Ba2SbTaO6 (No. 225) was studied in WC, where its computed band gap equals 1.62 eV.
Within DFT-LDA, In2GeSiO7 (No. 8) (uniaxial strain ε = +2% along [010]) is found to have a computed band gap of 2.28 eV.